We ran PET-OMat-S (machine-learned potential) on Sr3Mg4La (P4/mmm) and found that its atomic volume is 35.0 Å³ per atom.
We ran HSE06 on Ni5S (C2/m) (remark: doubtful: a missing or small moment may come from starting with too little spin, or none) and found that its atomic volume is 10.7 Å³ per atom.
We ran rigid-ion Morse (force field) on Mg2SnO4 (Cmc2_1) and found that its atomic volume is 10.8 Å³ per atom.
We ran PET-MAD-S 1.6 (machine-learned potential) on In3AlN2As2 (Cm) and found that its atomic volume is 19.8 Å³ per atom.